Simulation summary

We ran r²SCAN on an O atom (bonded to 1 Ga and 3 Zn; 3.45 Å from the defect) at an O vacancy (charge +2; the missing O was bonded to 1 Ga and 2 Zn; nearest metals Zn at 1.9 Å, Zn at 2.0 Å, Ga at 2.2 Å, Zn at 3.3 Å and Ga at 3.5 Å) in low-density amorphous InGaZnO4 (5.24 g/cm³) (remark: such values missed their lab check; a learned potential made the glass) and found that its quadrupole coupling C_Q of ¹⁷O is 1.78 MHz and its field-gradient asymmetry η is 0.59.